Rb6MnCl8 (space group Fm-3m) was studied in r2SCAN+U+rVV10, where its electron effective mass m_n* (density of states) equals 0.32 m_e, its effective density of states at the conduction band edge at room temperature equals 4.4e+18 cm⁻³, its spacing of the two lowest conduction bands in the spin channel of the CBM equals 1.78 eV, its energy offset to the CBM of the other spin channel equals 0.20 eV, its effective hole mass equals 46 m_e and its hole DOS effective mass equals 14 m_e.
Mg4IrPd3 (space group P4/mmm) was studied in DFT (r2SCAN), where its spectral extent of optical hyperbolicity equals 0.00 eV and its average interband ε₂ between 800 and 2500 nm equals 33.
KPaGeO5 (space group C2/c) was studied in r2SCAN shifted to the HSE06 gap + SOC, where its photon energy hν at the 1 per micron onset of direct absorption equals 5.41 eV, its theoretical absorption onset relative to the band gap equals 0.42 eV, its photon energy hν at the 10 per micron onset of direct absorption equals 6.09 eV, its direct-transition absorption coefficient α(589 nm) equals 0.00 per μm and its η_max of an ideal 0.5 μm thick solar cell (direct transitions only) equals 0.0 %.
Ag2Zn9Ga (space group P4/mmm) was studied in DFT (r2SCAN) (remark: elastically unstable), where its density equals 8.09 g cm⁻³.